Calculated properties

MgSc2GeO6 (R3) by GW (G0W0@r²SCAN) => calculated largest E_g near the Fermi energy 6.869 eV, calculated occupied-unoccupied gap 6.869 eV